clean Ti-terminated TiN(111) surface with an adsorbed Fe_3 cluster, putative global minimum, unreacted with the surface by RPBE (remark: the same calculation in r2SCAN+rVV10 missed its lab check; the program warned about an electronic state; the slab's magnetism may be an artefact) => per-atom dissociation energy of the supported cluster into isolated adatoms 0.24 eV, ΔE for detaching one adatom to infinite separation on the surface 0.47 eV, E$_{f}$/atom, referenced to the bulk metal 0.40 eV, cluster binding energy per atom with respect to atoms in vacuum (> 0 if bound) 3.87 eV
first intermediate in the aqueous cleavage of the Si-N bond of Si(SiH3)2(NH2)-NHSiH3 (a cluster model of silicon-rich nitride) by acid hydrolysis with H3O⁺, 3 further explicit waters, etchant at 1 mol/L, associative path; at this point: adduct by ωB97M-V/SMD//B3LYP-D4 => Si(central)–N(leaving) Wiberg index 0.77, intrinsic atomic orbital partial charge on the central silicon atom 0.94 e, IAO charge on the leaving N -1.14 e, Wiberg bond index of the newly formed Si–O bond 0.54
ZrF$_{4}$ (β polymorph), (-111) surface, reaction Zr(acac)2* + F* + Sn(acac)2(g) → Zr(acac)3* + SnF(acac)(g) at a top Zr atom (originally bonded to 6 F), lateral cell area of 1.80 nm² by ωB97M-V//r2SCAN+rVV10 (remark: not checked against measurements) => reaction energy of ligand uptake -0.23 eV
B2 AlNi, Nb incorporated on the Al sublattice (Nb$_{Al}$) by DFT (r2SCAN) (remark: not checked against measurements) => relaxation volume 7.1 Å³, rate of change of formation energy with (001) in-plane biaxial tensile strain -56 meV/%, slope of defect formation energy vs. axial tensile strain, uniaxial stress in the [100] direction -17 meV/%